| formula | symmetry | functional | remark | energy of mixing from Rb2CdZrO4 and Cs2CdZrO4 in the I-4 structure [meV/atom] |
|---|---|---|---|---|
| CsRbCdZrO4 | I-4 | DFT (LDA) | doubtful: the cell and its end members may not have kept one structure | 16.18 |